First-principles data

r2SCAN meta-GGA predicts that CdCs3H4F (I4/mcm, #140) has a V/N of 23.6 Å^3/atom.